Simulation summary

CoBeB (cobalt beryllium boride) (space group Cc, No. 9) by r2SCAN → energy of formation -0.28 eV per atom
KNi<sub>5</sub>Cu<sub>3</sub> intermetallic (space group P3, No. 143) by r2SCAN → energy of formation 0.06 eV per atom
GeSbAsSe<sub>5</sub> (space group Pnn2, No. 34) by r2SCAN+rVV10 → energy of formation -0.23 eV per atom
BaCr<sub>2</sub>SnS<sub>5</sub> (barium chromium tin sulfide) (space group P2<sub>1</sub>/c, No. 14) by r2SCAN → energy of formation -1.24 eV per atom
SrGaSn<sub>5</sub> intermetallic (space group R3m, No. 160) by r2SCAN → energy of formation -0.24 eV per atom
Zn<sub>3</sub>AlCrN<sub>4</sub> (zinc aluminum chromium nitride) (space group P1, No. 1) by r2SCAN → energy of formation -0.53 eV per atom
LaBeSi2 (space group P-3m1) by r2SCAN → energy of formation -0.36 eV per atom
Fe<sub>3</sub>InRh<sub>2</sub>O<sub>9</sub> (iron indium rhodium oxide) (space group R-3c, No. 167) by r2SCAN+U → energy of formation -1.47 eV per atom